According to optB88-vdW//rev-vdW-DF2, Mo(CH3NCH2)(N(CH3)2)3 adsorbed on Si-terminated Mo5Si3(110) (remark: the same calculation in rev-vdW-DF2 missed its lab check) has a ΔE_form (ref. Mo(s), CH₄(g), NH₃(g), H₂(g)) of 6.48 eV.
According to RPBE, C₂H₄/(2×1)-O/Mo(110) with half a monolayer of threefold-site O (molecularly adsorbed at 0.89 per nm²) (remark: not checked against measurements; a bond of the surface opens) has an adsorption energy E_ads (negative = exothermic) of -0.30 eV.
According to r2SCAN molecular dynamics, one impact of a neutral 35 eV Ar atom on Br/Si(100)-(2×1) (two Br per dimer, one on each atom) (incident along the normal, aimed at a point 0.1 Å from the highest Si atom, on a line that passes 0.77 Å from Br 2.1 Å above the top and 0.10 Å from Si at the top, slab at 0 K, depths below the host's highest atom, negative above it) (remark: one trajectory, not a mean) has a slab kinetic energy at 1 fs of 0.00 eV, a slab kinetic energy at 6 fs of 0.00 eV, a slab kinetic energy at 11 fs of 0.00 eV, a slab kinetic energy at 16.2 fs of 0.11 eV, a slab kinetic energy at 22.2 fs of 2.98 eV and a slab kinetic energy at 23.8 fs of 5.35 eV.
According to optB88-vdW//rev-vdW-DF2, the reaction Ru(dmbd)* → Ru(CH3C(CH2)C(CH2)CH2)* + H* on Al-terminated RuAl(100) (dmbd: 2,3-dimethylbutadiene) (remark: this method puts whole depositions too far uphill) has a ΔrE for separately adsorbed species of 0.27 eV.
At the r2SCAN+rVV10 level, polar orthorhombic (Pca21) ZrO₂ with Sr on 3.12% of the cation sites and compensating vacancies on 1.56% of the O sites ((001) film, -2% biaxial strain, Zr₃₁SrO₆₃ SQS cell, single domain, axis 1 = long axis, axis 3 ∥ P (fluorite reference)) (remark: not checked against measurements; functionals disagree widely) shows a piezoelectric stress coefficient e33 of -1.05 C/m².
At the HSE06 (partly with r2SCAN force constants) + T-matrix and Boltzmann transport level, tantalum at an interstitial site (Taᵢ) in β-silicon carbide (charge state +3, free-carrier scattering neglected, defect concentration 1 × 10²⁰ cm⁻³) (remark: the same calculation in r2SCAN missed its lab check on dopants that give free carriers; the defect's scattering is probably a little low; may not be converged in the phonon mesh; from a small supercell, whose images affect the defect strongly; rough, as a distortion around the defect is nearly unstable) shows a phonon thermal conductivity degradation (T = 300 K) of 79 % and a thermal resistivity increment ΔW (300 K) of 7.0 m K/kW.
According to r²SCAN, titanium nitride (TiN) (Fm-3m) (under [211] uniaxial tensile stress) has a small-strain Young's modulus of 484 GPa.
At the transition-state theory on rev-vdW-DF2//r2SCAN+rVV10 level, the reaction Hf(MeCp)2Me(OMe) → C14H19HfO* + H* (by C-H scission; Hf(MeCp)2Me(OMe) = methoxo(methyl)bis(methylcyclopentadienyl)hafnium) at a full inhibitor layer of butanal (bound by butanal → C4H7O* + ½ H2; 3.8 per nm²), less one molecule per cell, on bare Ru(0001) (1.57 nm² cell, gas at 10 Pa) (remark: not checked against measurements; with estimated vibrations) shows an Arrhenius activation energy referenced to the adsorbed state at 250 °C of 0.84 eV, a log10 of the surface reaction rate constant relative to the adsorbed state, k in s⁻¹, T = 250 °C of 2.4, a log10 of the backward rate constant (s⁻¹) at 250 °C of 7.9 and a log10 of the probability of reaction per gas-surface collision at 250 °C of -8.6.
At the PBE0-D3(BJ)//ωB97X-D3(BJ) level, gaseous TiCl3(NHMe) (name: trichloro(methylamido)titanium) (remark: not checked against measurements; the ion is at best metastable) shows an ionization energy (adiabatic) of 9.04 eV.
At the HSE06 on r2SCAN geometries level, a Ga atom (bonded to 5 O; 2.46 Å from the defect) at interstitial H (charge +1; as a hydroxyl; nearest metals Ga at 2.4 Å, Ga at 2.5 Å, Ga at 2.5 Å, Ga at 2.6 Å and Zn at 2.8 Å) in amorphous InGaZnO4 of low density (5.24 g/cm³) (remark: such values missed their lab check; a learned potential made the glass) shows a NQCC C_Q for Ga-71 of -13.2 MHz.
According to B2GP-PLYP-D3(BJ)//ωB97X-D3(BJ), the appearance of Cl⁺ from gaseous MoOClI under electron impact (co-products: MoOI + 2 e⁻) (remark: not checked against measurements) has a reaction threshold energy from thermochemistry at 0 K of 17.39 eV.
At the r2SCAN+rVV10//rev-vdW-DF2 level, the reaction AlH2(CH3)* → AlH(CH3)* + H* on Al/Sc-terminated Al3Sc(111) (remark: the same calculation in rev-vdW-DF2 missed its lab check) shows an activation barrier relative to the adsorbed reactant of 0.00 eV and a transition-state energy relative to the gas-phase reactant of -2.18 eV.
At the PBE0-D3(BJ)//ωB97X-D3(BJ) level, gaseous HfCp(OMe)2 (name: (cyclopentadienyl)dimethoxohafnium) (remark: not checked against measurements; more diffuse functions might bind the anion more; the ion is at best metastable) shows an electron affinity E(optimized neutral) − E(optimized anion) of 0.00 eV and a negative-ion vertical detachment energy of 0.04 eV.
According to r²SCAN, a random diamond-cubic Si0.167Ge0.833 alloy has a ⟨q_Bader(Ge)⟩ of -0.05 e and a ⟨q_Bader(Si)⟩ of 0.27 e.
According to transition-state theory on rev-vdW-DF2//r2SCAN+rVV10, the reaction O-H* + HfCl4 → O-HfCl3* + HCl on amorphous SiO₂ with a methylated surface, used as a model of SiOCH, having 2.8 Si-CH₃ and 1.4 OH per square nanometer (at a gas pressure of 10 Pa, in a 1.45 nm² simulation cell) (remark: not checked against measurements; one patch of a glass that a learned potential made; the slab may have a lower form) has an Arrhenius activation energy for product desorption into the gas phase at 250 °C of 0.18 eV and a log10 of the rate coefficient for desorption of the gaseous product in s⁻¹ at 250 °C of 12.2.
At the harmonic transition-state theory on RPBE//rev-vdW-DF2 level, the surface reaction SiCl₂I* → SiCl₂* + I* on the Ni-terminated δ-Ni₂Si(100) surface (axes b < a < c) (remark: a bond is so stretched that an adsorbate may be little more than its pieces) shows a lg(k_fwd/s⁻¹) at 200 °C of 10.8, a lg(k_fwd/s⁻¹) at 300 °C of 11.1 and a lg(k_fwd/s⁻¹) at 400 °C of 11.4.
At the harmonic transition-state theory on optB88-vdW//rev-vdW-DF2 level, the reaction Cu(acac)2* → Cu(acac)* + acac* on Al-terminated θ-CuAl2(001) precovered with 15.9 Al per nm² (1.83 nm² cell, acac: acetylacetonate) (remark: the same calculation in rev-vdW-DF2 missed its lab check on clean surfaces' barriers; the saddle is mainly another motion than the bond's breaking; may be too fast, as any rise to the separated fragments isn't counted) shows a log10 of the reaction probability per incident gas molecule at 300 °C of 0.0.
According to ωB97X-D3(BJ), the reactant complex of the gas-phase ligand exchange Ta(CH3)3Cl2 + Si2H6 → TaH(CH3)2Cl2 + CH3SiH2SiH3 (singlet) has a silicon–carbon distance for the bond that the reaction forms of 3.62 Å and a Mayer bond order (MBO) of the Si–C bond created during the reaction of 0.00.
According to LC-ωPBE-D3(BJ)/SMD//B3LYP-D4, the breaking of the Ge-S bond in a cluster model of GeS₂, GeH₂(OH)-SGeH₃, on reaction with OH⁻ in the aqueous phase (associative attack at 1 molar etchant, with 3 more water molecules included explicitly) (remark: this method missed its lab check) has a largest free energy barrier at 25 °C measured from the reactants or any preceding minimum of 50.6 kJ mol⁻¹ and a log10 of the per-bond transition state theory rate in s⁻¹ at 25 °C in 1 M etchant of 3.9.
At the r2SCAN+rVV10 level, Hf(NO3)4 adsorbed on a full inhibitor layer of acetic acid (bound by AcOH → C2H3O2* + ½ H2; 6.7 per nm²), less one molecule per cell, on bare Cu(111) slab (1.48 nm² of surface per supercell) shows a minimum O(molecule)–Cu(surface) distance of 2.72 Å, a vertical position of the precursor's Hf atom relative to the topmost non-hydrogen atom of the unperturbed layer, positive above of 2.3 Å and a net Bader charge on the adsorbed molecule of -0.30 e.
At the LDA level, Pbcn HfO₂ (in-plane cell vectors of the polar phase's (011) plane scaled by +1% biaxial strain, own orientation of lowest energy) (remark: not checked against measurements) shows a film energy relative to the polar orthorhombic phase (Pca2_1) film of 179.3 meV per formula unit.
According to ωB97M-V/SMD//B3LYP-D4, the first intermediate in the aqueous cleavage of the Si-Ge bond of Si(GeH3)(OH)2-GeH3 (a cluster model of SiGe) by F⁻ (3 further explicit waters, etchant at 1 mol/L, associative path; at this point: adduct) has a Si-Ge Wiberg bond order (bond to the leaving group) of 0.74, a q_IAO(central Si) of 1.32 e, a leaving Ge atom charge (IAO) of 0.01 e and a Wiberg bond index of the newly formed Si–F bond of 0.41.
At the rev-vdW-DF2 level, loss of one Cl atom from adsorbed SiBrCl₂ to the surface, forming SiBrCl* and Cl*, on Si-terminated WSi₂(112) in the tetragonal phase (remark: not checked against measurements) shows a ΔrE for separately adsorbed species of -0.43 eV.
According to rev-vdW-DF2 with HSE06 band edges, platinum substituting for gallium (PtGa) in alpha-gallium oxide (R-3c) (Δμi = 0 for all elements, relative to the elemental phases) (remark: not checked against measurements) has a formation energy with the Fermi level at midgap of 3.77 eV and a q minimizing the formation energy E_f(q) at EF = Eg/2 above the VBM of 1 e.